DFT (r2SCAN) gives ordered Ga-for-Si substitution (1 per 16 Si sites) in Si (silicon) [#227] (neutral Si15Ga cell of symmetry F-43m, in shear on (111) along [11-2], other stresses relaxed) (remark: on a k-mesh that may miss the band edges) a calculated band gap at 0% shear strain (highest occupied to lowest unoccupied level, zero if the dopant adds carriers) of 0.00 eV, a calculated band gap at 1.4% shear strain (highest occupied to lowest unoccupied level, zero if the dopant adds carriers) of 0.00 eV, a calculated band gap at 3.5% shear strain (highest occupied to lowest unoccupied level, zero if the dopant adds carriers) of 0.00 eV, a calculated band gap at 7% shear strain (highest occupied to lowest unoccupied level, zero if the dopant adds carriers) of 0.00 eV, a calculated band gap at 10.5% shear strain (highest occupied to lowest unoccupied level, zero if the dopant adds carriers) of 0.00 eV and a calculated band gap at 14% shear strain (highest occupied to lowest unoccupied level, zero if the dopant adds carriers) of 0.00 eV.
DFT (r2SCAN) gives AlN (aluminum nitride) [#186] (wurtzite structure, in biaxial tension in (11-20), equal strains in the plane, free along its normal) (remark: on a coarse k-mesh that may miss the band edges) a band-gap energy at the highest point of the r2SCAN stress–strain curve of 1.71 eV.
DFT (r2SCAN) predicts that ordered Ga-for-In substitution (1 per 4 In sites) in InP (indium phosphide) [#216] (neutral In3GaP4 cell of symmetry P-43m, in shear on (111) along [11-2], other stresses relaxed) (remark: on a k-mesh that may miss the band edges) has a calculated band gap at 17.5% shear strain (highest occupied to lowest unoccupied level, zero if the dopant adds carriers) of 0.69 eV, a calculated band gap at 21% shear strain (highest occupied to lowest unoccupied level, zero if the dopant adds carriers) of 0.54 eV, a calculated band gap at 24.5% shear strain (highest occupied to lowest unoccupied level, zero if the dopant adds carriers) of 0.42 eV, a calculated band gap at 28% shear strain (highest occupied to lowest unoccupied level, zero if the dopant adds carriers) of 0.33 eV, a calculated band gap at 31.5% shear strain (highest occupied to lowest unoccupied level, zero if the dopant adds carriers) of 0.18 eV and a calculated band gap at 35% shear strain (highest occupied to lowest unoccupied level, zero if the dopant adds carriers) of 0.00 eV.
DFT (r2SCAN) predicts that ordered Si-for-Ge substitution (1 per 8 Ge sites) in Ge (germanium) [#227] (neutral Ge7Si cell of symmetry P-43m, in shear on (111) along [11-2], other stresses relaxed) (remark: on a k-mesh that may miss the band edges) has a calculated band gap at 17.5% shear strain (highest occupied to lowest unoccupied level, zero if the dopant adds carriers) of 0.00 eV, a calculated band gap at 21% shear strain (highest occupied to lowest unoccupied level, zero if the dopant adds carriers) of 0.00 eV, a calculated band gap at 24.5% shear strain (highest occupied to lowest unoccupied level, zero if the dopant adds carriers) of 0.00 eV, a calculated band gap at 28% shear strain (highest occupied to lowest unoccupied level, zero if the dopant adds carriers) of 0.00 eV, a calculated band gap at 29.8% shear strain (highest occupied to lowest unoccupied level, zero if the dopant adds carriers) of 0.00 eV and a calculated band gap at 31.5% shear strain (highest occupied to lowest unoccupied level, zero if the dopant adds carriers) of 0.00 eV.